Calculated properties

r2SCAN+rVV10 shifted to the HSE06 gap gives C8H20N2O2S (C2/c, No. 15) an index of refraction along b at a wavelength of 589 nm of 1.57, a refractive index at 589 nm in a direction 45° from the a axis of 1.57 and a n at 589 nm along the indicatrix axis 35° from the crystallographic c axis of 1.58.

r2SCAN shifted to the HSE06 gap predicts that Na2Ba2B10O17(OH)2 (C2) has a n at 589 nm along the indicatrix axis 32° from the crystallographic c axis of 1.62, an index of refraction along b at a wavelength of 589 nm of 1.62 and a refractive index at 589 nm in a direction 28° from the a axis of 1.65.